DFT results

Al_Ni at the coincidence interface of Pnma NiSi(010) with a graphene bilayer, substituting for Ni 1.4 Å from the interface plane, one solute atom per 1.13 nm², matched at 4:21 surface cells, rotated by 12.6°, graphene strained by 2.4% and 1%; r²SCAN+rVV10 (remark: not checked against measurements; an idealized interface, with no sites tried inside the graphene); segregation energy from a substitutional site in bulk NiSi (negative if bound) -2.05 eV
Mn on the Si site at the (111) twin boundary in MnP-type NiSi, one solute atom per 1.14 nm²; r²SCAN (remark: not checked against measurements); segregation energy from a substitutional site in bulk NiSi (negative if bound) (most stable site) 0.01 eV